First-principles data

We ran r2SCAN on Pt5In(100) (C2/m) (9.2 Å film) and found that its mean distance to the closest neighbouring atom is 2.751 angstrom, its slab thickness between the outermost nuclei is 7.291 angstrom and its shortest nearest-neighbor distance is 2.730 angstrom.
When LaCrAs2(11-20) (R-3m) (6.0 Å film) is calculated with r2SCAN, the mean distance to the closest neighbouring atom is 2.656 angstrom, the slab thickness between the outermost nuclei is 4.334 angstrom and the shortest nearest-neighbor distance is 2.543 angstrom.